At the PET-OMat-S+D3(BJ) (machine-learned potential) level, ordered Sn0.5Ge0.5O2 (No. 65) shows a cell volume per atom of 11.0 Å^3/atom.
At the WC level, Cs2PdI6 (I4/mmm) (+0.5% biaxial strain in the (001) plane) shows a cell volume per atom of 39.5 Å^3/atom.
According to DFT-PBEsol, zirconium tungsten oxide (ZrWO5) (No. 6) has a cell volume per atom of 13.6 Å^3/atom.
According to PET-OMAD-S (machine-learned potential), Hf2SnSiO8 (No. 119) has a cell volume per atom of 11.8 Å^3/atom.